Calculated properties

MgRhAl in P4/nmm, no. 129 | r²SCAN+rVV10 (remark: the magnetic order is undecided) | total magnetic moment per atom 0.1 μB per atom
CsCl-type CaPd in Pm-3m | DFT (r2SCAN) | total magnetic moment per atom 0.0 μB per atom
YPt2B2C in I4/mmm, no. 139 | DFT-PBE | total magnetic moment per atom 0.0 μB per atom
CaIn7Sn in P3m1, no. 156 | DFT (r2SCAN) | total magnetic moment per atom 0.0 μB per atom
Cs2RbAg3Sb2 in R-3m | DFT (r2SCAN) | total magnetic moment per atom 0.0 μB per atom
AlWO3F3 in R3, no. 146 | DFT (r2SCAN) | total magnetic moment per atom 0.0 μB per atom
K2GeBr2Cl2 in Pbam, no. 55 | r²SCAN+rVV10 | total magnetic moment per atom 0.0 μB per atom
Pt5HgSe in P4/mmm, no. 123 | r²SCAN+rVV10 | total magnetic moment per atom 0.0 μB per atom
HgTh2N2 in I4/mmm, no. 139 | DFT-PBE | total magnetic moment per atom 0.0 μB per atom
Hg3TaOF5 in P1, no. 1 | r²SCAN+D4 | total magnetic moment per atom 0.0 μB per atom
ScTi2Ir2B2 in Cmmm, no. 65 | DFT (r2SCAN) | total magnetic moment per atom 0.0 μB per atom
Pt4B3 in P-3m1, no. 164 | DFT (r2SCAN) | total magnetic moment per atom 0.0 μB per atom